DFT results

Calculations on a sheet of Sc2SbAsSTe5 with DFT (PBEsol) yield an E_mix (reference: Sc2Sb2STe5 and Sc2As2STe5 sheets of the same type) of 7.912 meV atom⁻¹.